Simulation summary

| crystal | system | theory | remark | segregation energy at the most favorable segregation site, referenced to the lowest-energy bulk Cu site (negative means segregation is favorable) [eV] |
|---|---|---|---|---|
| Σ27 (115)[1-10] symmetric tilt GB in fcc Cu containing Mg | with 1.0 solute atoms per square nanometre | DFT-PBEsol | the same calculation in r2SCAN missed its lab check; may depend on the cell's size | -0.52 |